α-Ga2O3(11-20) with an YH2 overlayer
functional: r²SCAN with HSE06 band edges
remark: this method failed its lab check
Schottky barrier height for electrons: 0.01 eV
Schottky barrier height for holes: 4.61 eV

2D heterostructure WSeS/PtTe2
functional: r²SCAN+rVV10 with HSE06 band edges
remark: this method failed a lab check: barrier for holes
valence band discontinuity ΔEv (positive if higher in the bottom layer): 1.267 eV

Li3TaO4(001) (C2/c)/SmSF(001) (P4/nmm) heterojunction
functional: r²SCAN+rVV10 with HSE06 band edges
remark: 4f levels left out
valence band discontinuity ΔEv (positive if higher in the film): -1.65 eV
conduction band discontinuity ΔEc (positive if higher in the film): 2.47 eV

Mg2NF(001) (I41/amd) grown on Sr2ZnN2(001) (I4/mmm)
functional: r²SCAN+rVV10
interface separation energy: 0.88 J m-2
minimum atom–atom distance between film and substrate: 2.05 Å
interface dipole Δ: 1.34 eV